Computed values

* La6RhSn2 intermetallic [P-62m, no. 189], (10-10) surface plane, thickness t = 7.3 Å: r2SCAN+D3(BJ)-ATM+SOC density of electronic states g(E) within roughly 0.2 eV on either side of the Fermi level 1.069 states/eV per atom
* BiNbO4 [C2/c], (010) surface, 5.6 Å film: HSE06 calculated bandgap energy 4.1 eV; vs experiment: bulk BiNbO4 (phase not stated): band gap 2.6 eV
* N2 Si1 Zn1 [I-42d, no. 122], Al_Zn defect, 1 out of 8: r²SCAN energy of substitution 0.5 eV
* F1 Fe1 O3 Sr2 [I4mm, no. 107], neutral V_Sr defect (next to 4 F and 5 O), pure-element reservoirs, 28-atom supercell: r²SCAN formation enthalpy 6.8 eV
* Sr3AuSn3 intermetallic [P-1, no. 2], neutral He_i defect, 28 atoms/cell: r²SCAN greatest distance moved by any host atom 0.064 Å
* Pt3In4 [R-3m], Mg substituting for In (7-fold site), 1 in 16: r²SCAN density of electronic states g(E) within roughly 0.4 eV on either side of the Fermi level 0.387 states/eV per atom
* magnesium cadmium tin oxide Mg2CdSn3O6 [Cm, no. 8], neutral V_Cd defect, pure-element reservoirs, 48-atom supercell: HSE06+D3(BJ) (remark: doubtful: it includes the strain energy of another functional's geometry) formation enthalpy 4.6 eV
* iridium germanide IrGe [Pnma, no. 62], (100) surface plane, thickness t = 11.1 Å: HISS+SOC (remark: doubtful) density of electronic states g(E) within roughly 0.2 eV on either side of the Fermi level 0.347 states/eV per atom
* Br3 Cl3 K1 V2 [Cm, no. 8]: HSE06 calculated bandgap energy 0.0 eV
* tantalum vanadium molybdenum carbide TaVMoC2 [R3m, no. 160], (11-20) surface plane, thickness t = 7.6 Å: r²SCAN average nearest-neighbor distance 2.029 Å, vertical distance between the film's topmost and bottommost nuclei 6.219 Å, shortest nearest-neighbor distance 1.942 Å
* Ba2 Hf1 S2 Se2 [I4/mmm, no. 139]: GGA-PBEsol calculated bandgap energy 0.5 eV
* tungsten arsenide W5As4, (110) slab, thickness t ≈ 14 Å: mBEEF work function 4.3 eV